At the r²SCAN level, oxygen vacancy with incorporated nitrogen near the interface between amorphous Al2O3 and the amorphous InGa3Zn2O8 beneath it (d_int = 0.3 Å (in a-InGa3Zn2O8, from interface #1)) (remark: one site in one model; the glass itself may hold the carrier; includes a wider rearrangement of the stack; the same calculation in HSE06 missed its lab check) shows an ε(+2/0) − E_VBM, a-InGa3Zn2O8 of 1.17 eV.